Computed values

[HSE03] orthorhombic SnWS3Se in No. 25, Ga_Sn defect (next to 6 S), 25% Ga doping: density of states within about 0.4 eV of the Fermi energy = 0.319 states/eV per atom
[DFT (r2SCAN)] orthorhombic CoFe2Hf6N6 in No. 69: average distance from Fe to its 2 nearest neighbors = 1.952 Å
[DFT (PBEsol)] trigonal VNb2TaN4 in No. 156, (11-20) face, film thickness 5.8 Å: magnetic moment = 0.0 Bohr magnetons per atom
[hybrid DFT (HSE06)] beta-Co2As2O7 in C2/m, (110) surface, 9.9 Å film: average nearest-neighbor distance = 1.742 Å, separation of the film's two opposite outermost atomic planes = 9.521 Å, shortest interatomic distance = 1.662 Å
[OFR2] tetragonal Pd14MgSb in No. 123: density of states within about 0.4 eV of the Fermi energy = 1.158 states/eV per atom
[hybrid DFT (HSE06)] Ti3In in Pmmn, (001) surface, 10.5 Å film: calculated E_gap = 0.0 eV
[DFT-LDA] orthorhombic VMoW2O8 in No. 35, (010) face, film thickness 10.2 Å: calculated E_gap = 0.0 eV
[DFT-LDA] monoclinic In5P2Sb3 in No. 8, neutral Sb_In defect (site 3 of 5), 40-atom supercell, referenced to the pure elements (remark: doubtful: it includes the strain energy of another functional's geometry): energy of formation = 1.4 eV
[r²SCAN+rVV10] SnInS2Br in P21/m, sheet, 2 layers: conduction band minimum below the vacuum level = 4.6 eV
[sX-LDA] monoclinic Zr2Hf3S4Se6 in No. 8, 2D sheet, number of layers: 1: calculated E_gap = 1.0 eV
[DFT (PBEsol)] C40 CrSi2, Pb_Cr defect, substitution level 1/9: calculated HOMO-LUMO energy gap ΔEHL = 0.000 eV
[DFT (PBEsol)] CaLa9Y2 in P4/mmm: density of states within about 0.4 eV of the Fermi energy = 1.479 states/eV per atom
[DD-r²SCANH] tetragonal AgCsC2 in No. 131: calculated largest eigenvalue gap in the neighborhood of the Fermi level = 4.892 eV, calculated HOMO-LUMO energy gap ΔEHL = 4.892 eV
[r²SCAN+SOC] orthorhombic Ga2InZnBa in No. 44, (100) face, film thickness 11.3 Å: work function = 3.5 eV
[r²SCAN+D3(BJ)] monoclinic Ga2Si2O7 in No. 14: effective mass of electrons = 0.40 mₑ
[PBEsol+D4] tetragonal Al4Ca in No. 139, (100) face, film thickness 10.7 Å: E_surf = 1.0 J/m^2
[DFT (r2SCAN)] orthorhombic BiSnPt2 in No. 59, (001) face, film thickness 14.8 Å: E_surf = 0.5 J/m^2
[r²SCAN+rVV10] orthorhombic Zn3Zr2 in No. 43, (100) face, film thickness 9.3 Å: density of states within about 0.2 eV of the Fermi energy = 1.151 states/eV per atom
[MGGAC] trigonal NaKRbSb in No. 164, Bi_Sb defect, substitution level 1/8: calculated largest eigenvalue gap in the neighborhood of the Fermi level = 1.227 eV, calculated HOMO-LUMO energy gap ΔEHL = 1.227 eV
[DFT-LDA] trigonal GeP in No. 164, 2D sheet, thickness of 4 layers: work function = 4.6 eV
[hybrid DFT (HSE06)] scheelite ZrGeO4, (101) face, film thickness 4.4 Å: calculated minimum direct band gap = 5.154 eV
[DFT-LDA] monoclinic Sc3PTe in No. 11: density of states within about 0.2 eV of the Fermi energy = 0.896 states/eV per atom
[TM] V3Au2 in I4/mmm, (110) surface, 6.5 Å film (remark: doubtful: it includes the strain energy of another functional's geometry): E_surf = 2.2 J/m^2
[BEEF-vdW] orthorhombic Sn4CuNiCa2 in No. 38, (010) face, film thickness 10.9 Å: density of states within about 0.2 eV of the Fermi energy = 0.480 states/eV per atom